Crystal	Theory	Remark	Reaction energy at infinite separation of the adsorbed species [eV]
dissociation of adsorbed BO into adsorbed B and O on Ir(111)	optB88-vdW//rev-vdW-DF2	not checked against measurements	1.14